Calculated properties

Task: estimate the GGA-PBEsol result for a neutral Al monovacancy (VAl) in orthorhombic AlInCdO4 in Imma, orthorhombic (relative to the pure elements, supercell of 28 atoms).
Answer: defect formation energy 11.6 eV

Task: estimate the GGA-PBE result for monoclinic Ga5AlP6(010) in Cm, monoclinic (11.7 Å thick film).
Answer: ionisation energy 5.4 eV

Task: estimate the GGA-PBEsol result for WMoTe4 in C2/m (remark: doubtful).
Answer: effective mass of electrons 0.47 m₀

Q: What does r2SCAN+D3(BJ) give for a sheet of Sb2S3 in Pnma (1 layer) (remark: doubtful: it includes the strain energy of another functional's geometry)?
A: The cleavage energy is 0.5 J m⁻².

Task: estimate the PBE+D3 result for neutral antisite Ga on the As sublattice (GaAs) (site 1 of 2) in tetragonal Ga4PAs3 in I-42m, tetragonal (relative to the pure elements, supercell of 32 atoms) (remark: doubtful: it includes the strain energy of another functional's geometry).
Answer: defect formation energy 1.8 eV

Q: What does r²SCAN give for trigonal GaBN2(11-20) in P3m1, trigonal (5.7 Å thick film)?
A: The γ_surf is 0.2 J m⁻².

Q: What does HSE06 give for rhombohedral Cd2AsCl(11-20) in R3m, rhombohedral (8.8 Å thick film)?
A: The calculated energy gap is 1.6 eV.

Q: What does LDA give for a freestanding sheet of hexagonal NbSe2 in P6_3/mmc, hexagonal (3 monolayers)?
A: The density of states N(E) averaged over approximately EF ± 0.2 eV is 0.629 states/eV per atom.